Computed values

At the GGA-PBEsol level, Rb4IrO4 (I4/m) (remark: not the ground state) shows a lowest zone-center optical phonon frequency (negative if imaginary) of 72.65 cm⁻¹.
According to LDA, MgBeSe2 (#122) has a me* of 0.24 m_e.
According to HSE, a (11-20)-oriented Pt2NiSi4 surface (#166) (3.8-Å-thick slab) has a calculated energy gap of 0.0 eV.
At the HSE level, a V_B^× center (next to 4 As) in Ga3B3NAs5 (#3) (24-atom host supercell) shows a calculated energy gap between occupied and unoccupied states of 0.000 eV.
According to r²SCAN, Cl substituting for C (site 1 of 2) in 4H-SiC (P63mc) (1 in 16) has a substitution energy E_sub of 5.2 eV.
At the GGA-PBEsol level, a Cd_Al center in Zr6AlC4 (#11) (site fraction 1/4) shows a density of states within about 0.4 eV of the Fermi energy of 0.376 states/eV per atom.
According to N12, a (110)-oriented RhPtNiGa surface (#216) (4.2-Å-thick slab) has a magnetization M of 0.3 μ_B/atom.
In the lab, Ca2V2O7 (P-1) shows a formation enthalpy of -3083.4 kJ/mol, or -2.9052 eV/atom (298 K). At the GGA-PBEsol level, Ca2V2O7 (C2/m) shows a formation energy per atom of -2.8 eV/atom.